{"formula": "hydrogen-passivated silicon (110) surface", "case": "reaction Si2H6(g) + H* → Si2H5* + H2(g) (exchange with a surface group; the molecule's Si atom gives one of its own H atoms to the leaving group, and takes the surface's) at a surface Si atom, 1.25 nm² supercell", "xc": "transition-state theory on rev-vdW-DF2//r2SCAN+rVV10", "remark": "not checked against measurements", "lg(r/s⁻¹) per free surface site, gas → TS, 1 Torr, 400 °C": -9.5, "lg(r/s⁻¹) per free surface site, gas → TS, 1 Torr, 600 °C": -6.4, "lg(r/s⁻¹) per free surface site, gas → TS, 1 Torr, 800 °C": -4.3, "lg(r/s⁻¹) per free surface site, gas → TS, 1 Torr, 1000 °C": -2.9, "log₁₀ of the first-order rate constant for reaction from the adsorbed state, in s⁻¹, at 400 °C": -1.3}